First-principles data

When YSb(100) with a ThSe(100) overlayer is calculated with r2SCAN+rVV10, the work per unit area to separate the interface into two free surfaces is 0.804 J/m², the shortest nearest-neighbour distance across the interface is 3.12 Å and the Φ(film) − Φ(substrate) is -1.30 eV.

When TiSi(001) with a Co2MnSn(111) overlayer is calculated with r2SCAN+rVV10, the work per unit area to separate the interface into two free surfaces is 4.06 J/m², the shortest nearest-neighbour distance across the interface is 2.18 Å and the Φ(film) − Φ(substrate) is 0.184 eV.

We ran r2SCAN+rVV10 on SnO2(101) with a tetragonal MoO2(101) overlayer (remark: this method failed a lab check: work of separation) and found that its work per unit area to separate the interface into two free surfaces is 3.41 J/m².

We ran r2SCAN+rVV10 on Th3P4(110) with a ZrB2(10-11) overlayer (remark: this method failed a lab check: work of separation) and found that its work per unit area to separate the interface into two free surfaces is 2.38 J/m².

We ran r2SCAN+rVV10 on GaF3(01-12) with a ZrSe3(001) overlayer and found that its work per unit area to separate the interface into two free surfaces is 0.207 J/m², its shortest nearest-neighbour distance across the interface is 2.88 Å and its potential step due to the interface dipole is -0.448 eV.

When Na2S(110) with a CsCuO(110) overlayer is calculated with r2SCAN+rVV10, the work per unit area to separate the interface into two free surfaces is 0.247 J/m², the shortest nearest-neighbour distance across the interface is 2.25 Å and the potential step due to the interface dipole is -1.51 eV.

We ran r2SCAN+rVV10 on Pm-3m CsCl(110) on Pnma GeSe(100) and found that its work per unit area to separate the interface into two free surfaces is 0.275 J/m², its shortest nearest-neighbour distance across the interface is 3.36 Å and its potential step due to the interface dipole is -0.611 eV.

When Ir(001) on InTaO4(010) (wolframite structure) is calculated with r2SCAN+rVV10 (remark: this method failed a lab check: a work of adhesion's change between two substrates), the reversible work per unit area to separate the interface into two free surfaces is 1.82 J/m², the work of adhesion (capped at twice the metal surface energy) is 1.82 J/m² and the wetting angle is 119 deg.